1. monoclinic BaCdTiSe4 (P2_1/m, No. 11), -1% biaxial strain in the (100) plane: GGA-PBEsol (remark: doubtful) electron effective mass 1.60 electron masses
2. monoclinic RbAg3S2 (C2/m, No. 12): AM05 electron effective mass 0.17 electron masses